Simulation summary

Crystal & Case & Theory & Remark & Result \\
\hline
V_O–2F complex near the interface of a-HfO$_2$ on a-SiO$_2$ & 2.0 Å into the amorphous HfO2 from interface 1 & r²SCAN & one site in one model; the glass itself may hold the carrier; involves a charge at which the stack's own anions bond to each other; the same calculation in HSE06 missed its lab check & ε(+2/0) − E$_{VBM}$, a-HfO$_2$ 0.28 eV \\
interstitial H near the interface of amorphous HfO2 on amorphous Al2O3 & 1.1 Å into the amorphous Al2O3 from interface 1, bonded to 1 O at charge +1, bonded to 1 Al + 1 Hf at charge -1 & HISS & one site in one model; its depth differs with its charge; the same calculation in HSE06 missed its lab check & ε(+1/-1) − E$_{VBM}$, a-HfO$_2$ 4.29 eV \\